TASK run on Zn on Si's site near the interface of amorphous SiO2 on amorphous InGaZnO4, 1.0 Å into the amorphous SiO2 from interface 1, at a site bonded to 4 O (remark: one site in one model; includes a wider rearrangement of the stack; involves a charge at which the stack's own anions bond to each other; not converged with the cell's size; the same calculation in HSE06 missed its lab check) finished: (+2/+1) charge transition level above the VBM of amorphous InGaZnO4 = 0.48 eV, (+1/-2) charge transition level above the VBM of amorphous InGaZnO4 = 0.51 eV